BaAu2SiS4 (space group No. 23) by HSE06+SOC → undoped Seebeck coefficient α at 900 K (scattering rate ∝ DOS) -406 uV/K